Computed values

At the HSE06 + one-dimensional multiphonon theory level, a Li-on-Zn substitution (Li$_{Zn}$) in ZnO (net spin moment: 1 μB for charge 0, 0 μB for charge -1) (remark: this level is far from its measurements; from an extrapolated curve; near or past the s-wave limit, so it only shows fast capture; such values missed their lab check badly, and real capture can be far faster) shows a hole capture cross section by direct multiphonon emission at room temperature for the defect in charge state -1 of 3.4e-13 cm², a hole capture cross section by direct multiphonon emission at 150 K for the defect in charge state -1 of 4.1e-13 cm², a hole capture cross section by direct multiphonon emission at 450 K for the defect in charge state -1 of 3.1e-13 cm², a C$_{p}$ (300 K, direct multiphonon capture, defect charge q = -1 before capture) of 3e-06 cm³/s and a thermal activation energy of σ$_{p}$ near 300 K, hole capture by the defect in charge state -1 of 0.00 eV.
According to HISS + one-dimensional multiphonon theory with HSE06 coupling, N on O's site in monoclinic HfO2 (P21/c) (on the O site with 3 Hf neighbours at a mean 2.08 Å, net spin 0 μB at charge +3 and 1 μB at charge +2, in a metastable form at charge +3) (remark: one charge is never the lowest (negative U); a lower electronic state was found; the host also self-traps holes; the repulsion is overstated; such values missed their lab check badly, and real capture can be far faster) has a hole capture cross section by direct multiphonon emission at room temperature for the defect in charge state +2 of 1.2e-20 cm².
At the r²SCAN + one-dimensional multiphonon theory with HSE06 coupling level, a Ge-on-Zr substitution (Ge$_{Zr}$) in monoclinic ZrO$_{2}$ (P2$_{1}$/c, no. 14) (net spin moment: 0 μB for charge 0, 1 μB for charge -1) (remark: one charge is never the lowest (negative U); from an extrapolated curve; near or past the s-wave limit, so it only shows fast capture; such values missed their lab check badly, and real capture can be far faster) shows a σ$_{n}$(T = 300 K) for direct multiphonon capture of an electron at a defect of charge 0 of 3e-15 cm².
According to HSE06 + one-dimensional multiphonon theory, an interstitial Ir atom (Ir$_{i}$) in alpha-quartz SiO$_{2}$ (P3$_{2}$21, no. 154) (net magnetization 2 μB (q = +1), 1 μB (q = 0), metastable geometry for q = +1) (remark: from an extrapolated curve; such values missed their lab check badly, and real capture can be far faster) has a hole capture cross section by direct multiphonon emission at room temperature for the defect in charge state 0 of 1e-24 cm², a hole capture cross section by direct multiphonon emission at 450 K for the defect in charge state 0 of 3.1e-24 cm² and a C$_{p}$ (300 K, direct multiphonon capture, defect charge q = 0 before capture) of 6e-18 cm³/s.